atomic O adsorbed on Ru(0001) precovered with 2.9 PF3 per nm², 1.02 nm² cell by r2SCAN+rVV10//rev-vdW-DF2 (remark: the same calculation in rev-vdW-DF2 missed its lab check on clean surfaces) => formation energy with H2O(g) and H2(g) as reference states -0.64 eV, E_ads − E_ads(clean surface), positive if weaker 0.08 eV
Al(CH3)2 on Al/Ir-terminated IrAl(110) at an initial Al adatom coverage of 3.9 × 10¹⁴ cm⁻², slab area 1.02 × 10⁻¹⁴ cm² per cell by optB88-vdW//rev-vdW-DF2 (remark: the same calculation in rev-vdW-DF2 missed its lab check on clean surfaces) => formation energy, ΔE_form, using solid Al, CH4 gas and H2 gas as references -0.39 eV, E_ads − E_ads(clean surface), positive if weaker 0.14 eV
Ir(cyclo[CCHCHCHCH]) adsorbed on Si-terminated IrSi(011) (axes b < a < c) precovered with 15.3 Si per nm², slab area 1.57 × 10⁻¹⁴ cm² per cell by rev-vdW-DF2 (remark: this method missed its lab check on clean surfaces; an adsorbed state may be short-lived; the layer is metastable) => formation energy, ΔE_form, using solid Ir, CH4 gas and H2 gas as references 4.51 eV, E_ads − E_ads(clean surface), positive if weaker -1.10 eV
near-interfacial In_i defect in an a-Al2O3/a-InGaZn4O7 stack, 6.4 Å into the amorphous InGaZn4O7 from interface 1, bonded to 5 O at charge +3, Fermi level at the VBM of amorphous InGaZn4O7, against tetragonal In by r2SCAN (remark: one site in one model; includes a wider rearrangement of the stack; the defect moves or rebonds away from this site; not converged with the cell's size; not checked against measurements) => defect formation energy in charge state +3 -3.93 eV
CH3C(O)CHCCCH_ads on rhodium (100) by rev-vdW-DF2 (remark: this method missed its lab check) => reaction energy to form it from the gases CH4, H2O and H2 5.49 eV
interstitial H in the near-interface region of the HfO2/In-terminated InP(001) system, 6.2 Å into the InP from interface 2, the lower cation-terminated (001) face of InP against HfO2, bonded to 1 P at charge +1, bonded to 1 In at charge -1, Fermi level at the VBM of InP, against H2 molecules by r2SCAN (remark: one site in one model; not checked against measurements) => defect formation energy in charge state 0 1.62 eV
CH2C_ads on iridium (100) by rev-vdW-DF2 (remark: this method missed its lab check) => formation energy with CH4(g) and H2(g) as reference states 1.34 eV
near-interface O vacancy in SiO2/Si(110), depth 2.6 Å from interface 2 into amorphous SiO2, site bonded to 2 Si, E_F at VBM(Si), relative to gas-phase O2 molecules by HSE06 (remark: one site in one model; its rebonding leaves an atom further out short of a bond; not checked against measurements) => defect formation energy in charge state +2 5.89 eV
self-trapped holes (a peroxide at charge +2) in amorphous Ga-Zn oxide (Ga:Zn = 5:1), mean over sites at the VBM, electron chemical potential at the CBM, referenced to the defect-free host film by HSE06 (relaxed in HSE06) (remark: a learned potential made the glass; not checked against measurements, and a related check on crystals missed) => formation energy in charge state +2 5.14 eV, formation energy in charge state +1 2.86 eV
CHC(O)CCHCHC_ads on platinum (111) by rev-vdW-DF2 (remark: this method missed its lab check) => reaction energy to form it from the gases CH4, H2O and H2 7.26 eV
O vacancy holding one H in amorphous In-Al oxide (In:Al = 2:1), averaged over sites, Fermi level at E_C, chemical potentials from ½O2 and ½H2 by r2SCAN (remark: a learned potential made the glass; not checked against measurements) => formation energy in charge state +1 3.19 eV
N_i point defect near the SiO2-on-Si3N4 interface, 3.1 Å into the amorphous Si3N4 from interface 1, bonded to 1 N + 2 Si at charge +1, bonded to 3 Si at charge -3, Fermi level at the VBM of amorphous Si3N4, against N2 molecules by HISS (remark: one site in one model; not checked against measurements) => defect formation energy in charge state +1 0.20 eV, defect formation energy in charge state 0 1.41 eV, defect formation energy in charge state -1 3.45 eV, defect formation energy in charge state -2 7.47 eV, defect formation energy in charge state -3 11.25 eV
Ti(CH3NCH2)(N(CH3)2) on Ti5Si3(0001) terminated by both Si and Ti by RPBE//rev-vdW-DF2 (remark: the same calculation in rev-vdW-DF2 missed its lab check; the program warned about an electronic state) => E_f (vs. Ti(s), CH4(g), NH3(g), H2(g)) 2.56 eV
CH3O on the θ-CuAl2(101) surface terminated by Al and Cu by RPBE//rev-vdW-DF2 (remark: the same calculation in rev-vdW-DF2 missed its lab check) => reaction energy to form it from the gases CH4, H2O and H2 0.48 eV
O vacancy in amorphous In–Ti–O with a cation ratio In:Ti of 5:1, mean over 3 sampled sites with 3 In + 1 Ti around O, Fermi level at the conduction band bottom, relative to ½O2 by HSE06 (remark: a learned potential made the glass; not checked against measurements; single trapped electrons weren't searched, and may be lower in hybrids) => formation energy in charge state +2 2.75 eV
near-interface Si vacancy, Hf0.5Zr0.5O2/SiO2 on (001) Si, 1.7 Å deep on the Si side of interface 1, upper Si(001)/SiO2, 4-fold Si-bonded site, Fermi level at the valence-band maximum of Si, relative to Si by HISS (remark: one site in one model; the defect moves or rebonds away from this site; not checked against measurements) => defect formation energy in charge state +2 3.21 eV
near-interface Si vacancy, HfO2/SiO2 on (110) Si, 6.5 Å into the Si from interface 4, the lower (110) face of Si against SiO2, at a site bonded to 4 Si, Fermi level at the VBM of Si, against Si by HISS (remark: one site in one model; not checked against measurements) => defect formation energy in charge state 0 4.60 eV
SiH3 adsorbed on the Ni/Si-terminated (111) surface of NiSi precovered with 1.9 dmap per nm², 1.54 nm² cell, dmap: 1-dimethylamino-2-propoxide by r2SCAN+rVV10//rev-vdW-DF2 (remark: the same calculation in rev-vdW-DF2 missed its lab check on clean surfaces; the layer has a lower arrangement that the search missed) => formation energy with SiH4(g) and H2(g) as reference states -1.03 eV
interstitial O near the interface of amorphous HfO2 on amorphous Al2O3, 0.9 Å into the amorphous Al2O3 from interface 2, bonded to 2 O at charge +2, bonded to 2 Al + 2 Hf at charge -2, Fermi level at the VBM of amorphous HfO2, against O2 molecules by r2SCAN (remark: one site in one model; its depth differs with its charge; not checked against measurements) => defect formation energy in charge state +2 1.03 eV, defect formation energy in charge state +1 1.19 eV
V_In close to the interface of Al2O3 and In-terminated InP(001), 6.5 Å into the InP from interface 1, the upper cation-terminated (001) face of InP against Al2O3, at a site bonded to 4 P, Fermi level at the VBM of InP, against tetragonal In by HSE06 (remark: one site in one model; the defect moves or rebonds away from this site; not converged with the cell's size; a hybrid's energy for a metal is a doubtful reference; not checked against measurements) => defect formation energy in charge state +1 2.33 eV
interstitial In near the interface of amorphous SiO2 on amorphous InGaZnO4 (model 2), 3.7 Å into the amorphous SiO2 from interface 2, bonded to 4 O at charge +3, bonded to 1 O at charge +1, Fermi level at the VBM of amorphous InGaZnO4, against tetragonal In by HISS (remark: one site in one model; includes a wider rearrangement of the stack; not converged with the cell's size; an unsure charge correction; a hybrid's energy for a metal is a doubtful reference; not checked against measurements) => defect formation energy in charge state +3 -9.89 eV
O-site F dopant in amorphous InGaZnO (In/Ga/Zn = 3/1/1), on a threefold O site with In neighbors at 2.06, 2.06 and 2.17 Å in the pristine host, Fermi energy at the conduction band edge, with respect to ½F2 and ½O2 by HSE06 (remark: a learned potential made the glass; not checked against measurements; one site in one model; it settled at another place or with other bonds; includes a lasting rearrangement of the glass) => formation energy in charge state +1 -1.72 eV
SiCl2F adsorbed on Co/Si-terminated CoSi2(110) by optB88-vdW//rev-vdW-DF2 (remark: the same calculation in rev-vdW-DF2 missed its lab check) => E_f (vs. HF(g), SiH4(g), HCl(g), H2(g)) -3.94 eV
an O vacancy near the interface of amorphous HfO2 on amorphous In2O3, 2.0 Å into the amorphous HfO2 from interface 1, at a site bonded to 3 Hf + 1 In, Fermi level at the VBM of amorphous In2O3, against O2 molecules by HSE06 (remark: one site in one model; not checked against measurements) => defect formation energy in charge state 0 4.51 eV
SiHI2 adsorbed on (112)-oriented, Si-terminated tetragonal MoSi2 after prior adsorption of 14.5 F atoms/nm², slab area 1.24 × 10⁻¹⁴ cm² per cell by r2SCAN+rVV10//rev-vdW-DF2 (remark: the same calculation in rev-vdW-DF2 missed its lab check on clean surfaces; the surface itself rearranges; the layer rearranges into a higher form than its reference, and a lower one may exist; an adsorbed state may be short-lived; the layer has a lower arrangement that the search missed; may include a further rebuilding of the surface) => reaction energy to form it from the gases HI, SiH4 and H2 -2.02 eV, E_ads − E_ads(clean surface), positive if weaker 0.78 eV
oxygen vacancy near the a-La2O3/a-HfO2 interface, 0.4 Å from interface 2 in a-HfO2, coordinated by 3 Hf and 1 La, E_F at the a-La2O3 VBM, chemical potential referenced to O2 molecules by r2SCAN (remark: one site in one model; not converged with the cell's size; not checked against measurements) => defect formation energy in charge state +1 3.92 eV, defect formation energy in charge state -2 13.70 eV
CH3CH2O on CH2CHCHCH2/Mo(110) at a precoverage of 1.8 CH2CHCHCH2/nm², slab area 1.12 × 10⁻¹⁴ cm² per cell by RPBE//rev-vdW-DF2 (remark: the same calculation in rev-vdW-DF2 missed its lab check on clean surfaces; the layer has a lower arrangement that the search missed) => reaction energy to form it from the gases CH4, H2O and H2 1.17 eV, E_ads − E_ads(clean surface), positive if weaker 0.20 eV
Si vacancy defect near the (001) Si/Al2O3 interface, 4.6 Å deep on the Si side of interface 1, upper Si(001)/Al2O3, 4-fold Si-bonded site, Fermi level at the valence-band maximum of Si, relative to Si by HSE06 (remark: one site in one model; a nearby site is lower; a lower state of another sort isn't counted; includes a wider rearrangement of the stack; not converged with the cell's size; not checked against measurements) => defect formation energy in charge state 0 3.24 eV, defect formation energy in charge state -1 4.31 eV
molecule of N2 occupying an interstice of an amorphous InGaZnO4 network quenched at 3 kelvin per picosecond, adjacent to a void, where the charge 0 state is an N2 molecule with no metal bound to either N, Fermi energy at the conduction band edge, relative to gaseous N2 by r2SCAN (remark: a learned potential made the glass; not checked against measurements; without dispersion; one site in one model; includes a lasting rearrangement of the glass) => formation energy in charge state 0 1.10 eV
adsorbed SiHCl2 on Si-terminated TaSi2(10-12) carrying 7.9 pre-adsorbed Br per nm², slab area 1.53 × 10⁻¹⁴ cm² per cell by RPBE//rev-vdW-DF2 (remark: the same calculation in rev-vdW-DF2 missed its lab check on clean surfaces; the surface itself rearranges; the layer rearranges into a higher form than its reference, and a lower one may exist; the layer has a lower arrangement that the search missed; may include a further rebuilding of the surface) => reaction energy to form it from the gases HCl, SiH4 and H2 0.29 eV
interstitial H in amorphous In-W-Zn oxide (In:W:Zn = 3:1:2), mean over sites, Fermi level at the conduction band minimum, against ½H2 by HISS (remark: a learned potential made the glass; not checked against measurements; single trapped electrons weren't searched, and may be lower in hybrids) => formation energy in charge state +1 -0.12 eV, formation energy in charge state -1 -0.60 eV, formation energy in charge state -1 (hydride configurations only for charge -1) -0.07 eV
CNH on the Al-terminated (110) surface of D0₂₃ ZrAl3 by optB88-vdW//rev-vdW-DF2 (remark: the same calculation in rev-vdW-DF2 missed its lab check) => reaction energy to form it from the gases CH4, NH3 and H2 1.88 eV